| crystal | case | functional | remark | result |
|---|---|---|---|---|
| a-HfO2 with a surface OH coverage of 6.7 per nm² | MoO2Cl2 adsorbed on a full inhibitor layer of trimethoxy(propyl)silane (bound by Si(nPr)(OMe)3 + H* → SiC5H13O2* + CH4O; 2.5 per nm²), less one molecule per cell,, supercell area of 1.19 nm² | transition-state theory on HSE06-D3(BJ)//r2SCAN+rVV10 | not checked against measurements; one patch of a glass that a learned potential made; with estimated vibrations | Arrhenius Ea for molecular desorption at 400 °C 1.64 eV; base-10 logarithm of the rate constant for desorption of the intact molecule in s⁻¹ at 250 °C 1.3; base-10 logarithm of the rate constant for desorption of the intact molecule in s⁻¹ at 400 °C 4.9; base-10 logarithm of the rate constant for desorption of the intact molecule in s⁻¹ at 550 °C 7.1 |
| bare Ru(0001) slab | tricarbonyl(trimethylenemethane)ruthenium adsorbed on a full inhibitor layer of benzaldehyde (bound by benzaldehyde → C7H5O* + ½ H2; 2.5 per nm²), supercell area of 1.57 nm² | transition-state theory on rev-vdW-DF2//r2SCAN+rVV10 | not checked against measurements; with estimated vibrations | Arrhenius Ea for molecular desorption at 250 °C 0.50 eV; base-10 logarithm of the rate constant for desorption of the intact molecule in s⁻¹ at 150 °C 11.6; base-10 logarithm of the rate constant for desorption of the intact molecule in s⁻¹ at 250 °C 12.7 |
| a-Ta2O5 with a surface OH coverage of 4.7 per nm² | HfCl4 adsorbed on a full inhibitor layer of trimethoxy(propyl)silane (bound by Si(nPr)(OMe)3 + H* → SiC5H13O2* + CH4O; 1.6 per nm²), supercell area of 1.27 nm² | transition-state theory on optB88-vdW//r2SCAN+rVV10 | not checked against measurements; one patch of a glass that a learned potential made; the slab has a lower form; with estimated vibrations | Arrhenius Ea for molecular desorption at 250 °C 1.51 eV; base-10 logarithm of the rate constant for desorption of the intact molecule in s⁻¹ at 150 °C -0.8; base-10 logarithm of the rate constant for desorption of the intact molecule in s⁻¹ at 250 °C 2.6; base-10 logarithm of the rate constant for desorption of the intact molecule in s⁻¹ at 350 °C 4.9 |
| amorphous Al2O3 with 7.2 OH per nm² | MoOF4 adsorbed on a full inhibitor layer of bis(dimethylamino)dimethylsilane (bound by SiMe2(NMe2)2 + H* → SiC4H12N* + C2H7N; 1.8 per nm²), 1.11 nm² cell | transition-state theory on r2SCAN+rVV10 | not checked against measurements; one patch of a glass that a learned potential made; the slab has a lower form; with estimated vibrations | Arrhenius Ea for molecular desorption at 400 °C 1.38 eV; log₁₀ of the Arrhenius prefactor for desorption of the intact molecule, in s⁻¹, at 400 °C 17.6; base-10 logarithm of the rate constant for desorption of the intact molecule in s⁻¹ at 250 °C 4.3; base-10 logarithm of the rate constant for desorption of the intact molecule in s⁻¹ at 400 °C 7.3; base-10 logarithm of the rate constant for desorption of the intact molecule in s⁻¹ at 550 °C 9.1 |
| clean TiN(100) surface | MoCl5 adsorbed on a full inhibitor layer of acetic acid (bound by AcOH → C2H3O2* + ½ H2; 5.6 per nm²), less one molecule per cell,, supercell area of 1.78 nm² | transition-state theory on rev-vdW-DF2//r2SCAN+rVV10 | not checked against measurements; with estimated vibrations | Arrhenius Ea for molecular desorption at 400 °C 2.71 eV; base-10 logarithm of the rate constant for desorption of the intact molecule in s⁻¹ at 250 °C -6.9; base-10 logarithm of the rate constant for desorption of the intact molecule in s⁻¹ at 400 °C -1.0; base-10 logarithm of the rate constant for desorption of the intact molecule in s⁻¹ at 550 °C 2.7 |
| amorphous Si3N4 surface with 4.3 NH2 nm⁻² and 4.3 NH nm⁻² | (cyclopentadienyl)tris(dimethylamido)hafnium adsorbed on a full inhibitor layer of acetic acid (bound by AcOH + NH2* → C2H3O2* + NH3; 4.3 per nm²), less one molecule per cell,, supercell area of 1.16 nm² | transition-state theory on r2SCAN+rVV10 | not checked against measurements; one patch of a glass that a learned potential made; the slab has a lower form; with estimated vibrations | Arrhenius Ea for molecular desorption at 250 °C 0.82 eV; log₁₀ of the Arrhenius prefactor for desorption of the intact molecule, in s⁻¹, at 250 °C 19.1; base-10 logarithm of the rate constant for desorption of the intact molecule in s⁻¹ at 150 °C 9.3; base-10 logarithm of the rate constant for desorption of the intact molecule in s⁻¹ at 250 °C 11.2; base-10 logarithm of the rate constant for desorption of the intact molecule in s⁻¹ at 350 °C 12.4 |
| bare Pt(111) slab | Mo(CO)6 adsorbed, supercell area of 1.07 nm² | transition-state theory on rev-vdW-DF2//r2SCAN+rVV10 | this method missed its lab check on desorption; a lower, reacted state exists; its electronic state is in doubt | Arrhenius Ea for molecular desorption at 250 °C 2.18 eV; base-10 logarithm of the rate constant for desorption of the intact molecule in s⁻¹ at 150 °C -7.3; base-10 logarithm of the rate constant for desorption of the intact molecule in s⁻¹ at 250 °C -2.3; base-10 logarithm of the rate constant for desorption of the intact molecule in s⁻¹ at 350 °C 1.1; base-10 logarithm of the rate constant for desorption of the intact molecule in s⁻¹ at 450 °C 3.5 |
| W native oxide, modeled as a-WO3 with 4.1 OH/nm² | ethanol adsorbed, supercell area of 1.46 nm² | transition-state theory on optB88-vdW//r2SCAN+rVV10 | not checked against measurements; one patch of a glass that a learned potential made | Arrhenius Ea for molecular desorption at 250 °C 0.89 eV; base-10 logarithm of the rate constant for desorption of the intact molecule in s⁻¹ at 150 °C 7.2; base-10 logarithm of the rate constant for desorption of the intact molecule in s⁻¹ at 250 °C 9.3; base-10 logarithm of the rate constant for desorption of the intact molecule in s⁻¹ at 350 °C 10.7; base-10 logarithm of the rate constant for desorption of the intact molecule in s⁻¹ at 450 °C 11.6 |
| bare C54-TiSi2(001) | HfCl4 adsorbed, 1.57 nm² cell | transition-state theory on r2SCAN+rVV10 | not checked against measurements; the slab has a lower form | Arrhenius Ea for molecular desorption at 250 °C 3.40 eV; log₁₀ of the Arrhenius prefactor for desorption of the intact molecule, in s⁻¹, at 250 °C 18.0; base-10 logarithm of the rate constant for desorption of the intact molecule in s⁻¹ at 150 °C -22.5; base-10 logarithm of the rate constant for desorption of the intact molecule in s⁻¹ at 250 °C -14.7; base-10 logarithm of the rate constant for desorption of the intact molecule in s⁻¹ at 350 °C -9.5; base-10 logarithm of the rate constant for desorption of the intact molecule in s⁻¹ at 450 °C -5.7 |
| bare W(110) slab | tetrakis(dimethylamido)zirconium adsorbed on a full inhibitor layer of acetylacetone (enol) (bound by Hacac → C5H7O2* + ½ H2; 2.7 per nm²), supercell area of 1.48 nm² | transition-state theory on optB88-vdW//r2SCAN+rVV10 | not checked against measurements; with estimated vibrations | Arrhenius Ea for molecular desorption at 250 °C 0.83 eV; base-10 logarithm of the rate constant for desorption of the intact molecule in s⁻¹ at 150 °C 9.1; base-10 logarithm of the rate constant for desorption of the intact molecule in s⁻¹ at 250 °C 11.0; base-10 logarithm of the rate constant for desorption of the intact molecule in s⁻¹ at 350 °C 12.3 |
| monoclinic ZrO2(-111), hydroxylated (4.5 bridging OH per nm²) | MoO2Cl2 adsorbed on a full inhibitor layer of trimethoxy(propyl)silane (bound by Si(nPr)(OMe)3 + H* → SiC5H13O2* + CH4O; 2.3 per nm²), less one molecule per cell,, supercell area of 1.33 nm² | transition-state theory on optB88-vdW//r2SCAN+rVV10 | not checked against measurements; with estimated vibrations | Arrhenius Ea for molecular desorption at 400 °C 2.26 eV; base-10 logarithm of the rate constant for desorption of the intact molecule in s⁻¹ at 250 °C -3.2; base-10 logarithm of the rate constant for desorption of the intact molecule in s⁻¹ at 400 °C 1.7; base-10 logarithm of the rate constant for desorption of the intact molecule in s⁻¹ at 550 °C 4.8 |
| amorphous SiO2 with 4.1 OH per nm² | Mo(CO)6 adsorbed on a full inhibitor layer of acetic acid (bound by AcOH + OH* → C2H3O2* + H2O; 3.4 per nm²), less one molecule per cell,, 1.45 nm² cell | transition-state theory on optB88-vdW//r2SCAN+rVV10 | not checked against measurements; one patch of a glass that a learned potential made; the slab has a lower form; with estimated vibrations | Arrhenius Ea for molecular desorption at 250 °C 0.67 eV; base-10 logarithm of the rate constant for desorption of the intact molecule in s⁻¹ at 150 °C 8.5; base-10 logarithm of the rate constant for desorption of the intact molecule in s⁻¹ at 250 °C 10.0; base-10 logarithm of the rate constant for desorption of the intact molecule in s⁻¹ at 350 °C 11.0 |
| 4H-SiC(0001) with each outermost Si atom capped by a single OH | bis(ethylcyclopentadienyl)ruthenium adsorbed, supercell area of 0.98 nm² | transition-state theory on r2SCAN+rVV10 | not checked against measurements; on the hexagonally stacked one of this polytype's two terraces | Arrhenius Ea for molecular desorption at 250 °C 0.68 eV; log₁₀ of the Arrhenius prefactor for desorption of the intact molecule, in s⁻¹, at 250 °C 17.5; base-10 logarithm of the rate constant for desorption of the intact molecule in s⁻¹ at 150 °C 9.4; base-10 logarithm of the rate constant for desorption of the intact molecule in s⁻¹ at 250 °C 10.9; base-10 logarithm of the rate constant for desorption of the intact molecule in s⁻¹ at 350 °C 12.0; base-10 logarithm of the rate constant for desorption of the intact molecule in s⁻¹ at 450 °C 12.7 |
| bare Cu(111) slab | HfCl4 adsorbed on a full inhibitor layer of iodoethane (bound by EtI → C2H5* + I*; 2.7 per nm²), supercell area of 1.48 nm² | transition-state theory on r2SCAN+rVV10 | not checked against measurements; the inhibitors move aside, over an unknown barrier; with estimated vibrations | Arrhenius Ea for molecular desorption at 250 °C 0.46 eV; log₁₀ of the Arrhenius prefactor for desorption of the intact molecule, in s⁻¹, at 250 °C 16.8; base-10 logarithm of the rate constant for desorption of the intact molecule in s⁻¹ at 150 °C 11.4; base-10 logarithm of the rate constant for desorption of the intact molecule in s⁻¹ at 250 °C 12.4 |
| Ru(0001) surface covered by disordered RuO2 with 3.8 OH/nm² (Ru native-oxide model) | MoCl5 adsorbed on a full inhibitor layer of bis(dimethylamino)dimethylsilane (bound by SiMe2(NMe2)2 + H* → SiC4H12N* + C2H7N; 1.9 per nm²), less one molecule per cell,, supercell area of 1.57 nm² | transition-state theory on rev-vdW-DF2//r2SCAN+rVV10 | not checked against measurements; its electronic state is in doubt; one patch of a glass that a learned potential made; with estimated vibrations | Arrhenius Ea for molecular desorption at 400 °C 2.65 eV; base-10 logarithm of the rate constant for desorption of the intact molecule in s⁻¹ at 250 °C -6.5; base-10 logarithm of the rate constant for desorption of the intact molecule in s⁻¹ at 400 °C -0.8; base-10 logarithm of the rate constant for desorption of the intact molecule in s⁻¹ at 550 °C 2.8 |
| Cu native-oxide surrogate, Cu2O(100) with 5.6 bridging OH per square nanometer | tetrakis(dimethylamido)titanium adsorbed, supercell area of 1.43 nm² | transition-state theory on optB88-vdW//r2SCAN+rVV10 | not checked against measurements | Arrhenius Ea for molecular desorption at 250 °C 1.11 eV; base-10 logarithm of the rate constant for desorption of the intact molecule in s⁻¹ at 150 °C 5.6; base-10 logarithm of the rate constant for desorption of the intact molecule in s⁻¹ at 250 °C 8.2; base-10 logarithm of the rate constant for desorption of the intact molecule in s⁻¹ at 350 °C 9.9; base-10 logarithm of the rate constant for desorption of the intact molecule in s⁻¹ at 450 °C 11.1 |